Compound, Symmetry, Case, Theory, Remark, Result
reaction Si2H6* → SiH3SiH2* + H* on Si-terminated CoSi2(111) precovered with 0.7 iPr-dad per nm², -, "1.49 nm² cell, iPr-dad: 1,4-diisopropyl-1,4-diazabutadiene", RPBE//rev-vdW-DF2, not checked against measurements, ΔE of reaction with adsorbates at infinite separation -0.86 eV
amorphous oxide of Ga and Zn in the atomic ratio 1:1, -, "Ga atom (bonded to 4 O; 3.28 Å from the defect) at an O vacancy holding two H (charge +2; as one H on metal and a hydroxyl; the missing O was bonded to 2 Ga and 1 Zn; nearest metals Ga at 1.5 Å, Zn at 2.4 Å, Ga at 2.5 Å, Zn at 3.1 Å and Zn at 3.3 Å)", LAK on r²SCAN geometries, such values missed their lab check; a learned potential made the glass, ⁷¹Ga quadrupolar coupling constant C_Q 18.4 MHz
TaN, P-6m2, "Sc migration by the vacancy mechanism, on Ta's site, paired with a vacancy of Ta", PBEsol on r²SCAN geometries, not checked against measurements, solute–vacancy binding energy (positive = attractive) 0.53 eV
initially clean Si(100)-p(2×2) with buckled dimers after adsorption of 10.2 S atoms per nm², -, "removal of one surface atom as Si(g), simulation cell with a 1.18 nm² cross-section parallel to the surface", HSE06//r²SCAN+rVV10, "not checked against measurements; a rebuilt layer, which a real surface needn't reach; an upper bound", "E_rem, lowest value among the sites found, any ligands sourced from the surface 5.95 eV"
GaN, -, "pair made of a Si substitutional on Ga and interstitial N, charge +1, Cs symmetry, local vibrational mode: the 9th highest of 11, in a phonon gap", r2SCAN, -, "fraction of the mode's kinetic energy localized on the defect's Si atom 0.39; modal KE fraction (N neighbour, 1.76 Å from defect Si) 0.10; proportion of the vibrational mode's kinetic energy carried by an N neighbour 1.78 Å away from the Si of the defect (greater share of 2 such neighbours) 0.09; fractional contribution to the mode's kinetic energy from the smaller contributor of 2 nitrogen atoms 1.78 Å from the defect's silicon 0.07; fractional contribution to the mode kinetic energy from a Ga neighbour 1.93 Å away from the N of the defect 0.06; fraction of the mode's kinetic energy localized on the defect's N atom 0.05"
dissociation of adsorbed BH into adsorbed B and H on Ir(100), -, -, rev-vdW-DF2, not checked against measurements, ΔE of reaction with adsorbates at infinite separation -0.44 eV
gaseous Ti(NEt2)4, -, name: tetrakis(diethylamido)titanium, ωB97M-V without VV10//ωB97X-D3(BJ), -, dipole moment 0.36 D
gas-phase reaction CoCp2 + Si(OCH3)(OSiH3)3 → Co(CH3O)Cp + Si(OSiH3)3(cyclo[CHCHCHCHCH]), -, second reactant: a molecular model of a methoxy group; surface modeled: silica, ωB97X-D3(BJ), "another of the model's groups binds in the highest saddle, which may lie too low; spin-contaminated", "transition-state entropy at 298 K and 1 bar (relative to the separated reactants, doublet path, step 1 of 2) -256.6 J/(mol K); zero-point contribution to the transition-state enthalpy (relative to the separated reactants, doublet path, step 1 of 2) 10.9 kJ/mol"